Q: What does GW (G₀W₀@PBE) give for GeCO4 (F-43m)?
A: The computed band gap is 6.84 eV.

Q: What does revTPSS give for As2PBr (P3m1)?
A: The computed band gap is 0.00 eV.

Q: What does PBE give for Ti2CaSrO6 (P4/mmm) (2.5 GPa)?
A: The change in volume is -1.396 %.

Q: What does PBE give for Pt4ZrSc (F-43m) (using the ScZrIr4 cell parameters)?
A: The density of states within about 0.2 eV of the Fermi level is 0.690 states/eV per atom.